We ran r2SCAN+rVV10 on propene adsorbed on α-cristobalite SiO2(101) with 4.9 single silanols per nm² (adsorbed without dissociation, 0.61/nm²) and found that its surface distortion energy is 0.06 eV, its adsorbate preparation energy is 0.00 eV, its interaction energy of adsorbate and substrate frozen in their adsorbed geometries is -0.51 eV and its nonlocal dispersion component of E_ads is -0.18 eV.
We ran RPBE on r2SCAN+rVV10 geometries on one Ti atom on free-standing single-layer 1T-PtSe2 with one Pt atom removed (remark: not checked against measurements; may not be converged; the atom pulls one of the sheet's from its place; from below, a trap on the path costs more to leave) and found that its ΔE‡ for downward passage through the sheet, relative to the landing site on the upper face is 4.81 eV and its energy barrier for penetration through the sheet from below, measured from the landing site is 0.21 eV.
We ran r2SCAN meta-GGA on a Zn atom (bonded to 5 O; 3.37 Å from the defect) at interstitial H (charge -1; as H on metal; nearest metals In at 1.8 Å, In at 2.0 Å, In at 3.3 Å, Zn at 3.4 Å and Ga at 3.4 Å) in amorphous InGaZnO4 of low density (5.53 g/cm³) (remark: such values missed their lab check; a learned potential made the glass; usually not the lowest form at this charge) and found that its ⁶⁷Zn quadrupole coupling C_Q (eQV_zz/h) is -10.9 MHz and its ηQ is 0.59.
We ran r2SCAN + Landauer transport on the Σ41 (910)[001] symmetric tilt grain boundary in fcc Ir (remark: this method missed its lab check; may not be converged) and found that its area-normalized resistance is 0.383 fΩ m², its average probability of electron reflection is 43.7 % and its Landauer conductance divided by cross-sectional area is 1.141 ×10¹⁵ S/m².
We ran r2SCAN+rVV10 on rutile-phase TiO2 (film orientation: (111), biaxial strain: -0.5%, space group: C2/m, axes: ideal rutile cell with a ≤ b) (remark: not checked against measurements) and found that its lattice constant a is 4.567 Å, its lattice constant b is 4.567 Å, its c is 2.952 Å, its volume per f.u. is 30.79 Å^3 and its largest absolute difference between a cell angle and 90° is 0.3 degrees.
When the aqueous conversion of [As(OH)3] and C6H6O2 into [As(C6H4O2)(OH)] with elimination of 2 H2O (ligand, in any protonation state: catecholate) is calculated with DLPNO-CCSD(T)/CBS//B3LYP-D4 plus ωB97M-V/SMD solvation with no outer waters (remark: not checked against measurements, and ωB97M-V/SMD's mean absolute error on binding constants is 8.1 log units), the log K at 25 °C is 2.3.
We ran CCSD(T)//ωB97X-D3(BJ) on the gas-phase dissociation TeMe(SMe) → TeMe + SMe (remark: not checked against measurements) and found that its 0 K bond dissociation energy is 2.12 eV.
We ran HSE06 on r2SCAN geometries on an In atom (bonded to 5 O at 2.09 to 2.27 Å) in amorphous mixed oxide of indium, gallium and zinc in the atomic proportions 3:1:2 (defect-free, melt-quenched sample 1) (remark: such values missed their lab check, which had only other elements; a learned potential made the glass) and found that its nuclear quadrupole interaction constant C_Q(¹¹⁵In) is 266 MHz.